| formula | symmetry | method | frequency of the lowest Γ-point optical mode (negative values denote imaginary frequencies) [cm^-1] |
|---|---|---|---|
| PdSe2Br6 | P-1 | rVV10 | 38.72 |